DFT results

Sr4Pd4Au4As4BiSb3 (I4mm) was studied in SevenNet-0 (machine-learned potential), where its volume per atom equals 24.0 A^3/atom.

Within DFT-r2SCAN, a Mn-for-Mg substitution (Mn_Mg) in Ni2MgCa2 (No. 12) (1 in 7) is found to have an electronic density of states near the Fermi level (within about 0.4 eV) of 0.481 states/eV per atom, a spin polarization near EF of -2.43 %, a total spin magnetic moment of the cell of 4.72 μB and a maximum atom-resolved spin moment of 4.034 μB.

A (100) thin film of WTaO4 (about 8 Å thick ({001} on the underlying tetragonal axes), with Ru for the outermost Ta) was studied in DFT-r2SCAN, where its computed Eg equals 0.20 eV.

A free-standing 2D crystal of As3Se4 (No. 166) (1 layer) was studied in rev-vdW-DF2 (remark: doubtful: it includes the strain energy of another functional's geometry), where its ΔHf equals 0.00 eV/atom.

RhIrY5O12 (No. 5) was studied in optPBE-vdW, where its magnetization M equals 0.05 μ_B/atom.

Within DFT-HSE06, the (001) VK2Br6 surface (No. 12) (11.8 Å film) is found to have an electron affinity (EA) of 5.01 eV.

Ag3PSe4 (No. 31) was studied in DFT (LDA), where its computed Eg equals 0.28 eV.

the (101) RuZr4 surface (No. 87) (12.1 Å film) was studied in DFT-r2SCAN, where its E_surf equals 2.00 J m-2.